With transition-state theory on r²SCAN+rVV10, we obtain for the etch step (*Ge)2(*SiH)GeF + HF(g) + H2O(g) → (*Ge)(*SiH)GeF2 + *GeH + H2O(g) (HF breaking the Ge-Ge back bond, with H2O as the proton's relay) on Si0.5Ge0.5(100) 2×1 with a single H bonded to each dimer atom (surface unit cell of 1.22 nm²) (remark: this method missed its lab check on barriers; one random arrangement of the alloy) a log10 of the rate constant of crossing the barrier in s⁻¹ (from the adsorbed state, 25 °C) of -12.5, a log10 of the rate constant of crossing the barrier in s⁻¹ (from the adsorbed state, 250 °C) of -2.1 and a log10 of the rate constant of crossing the barrier in s⁻¹ (from the adsorbed state, 600 °C) of 3.4.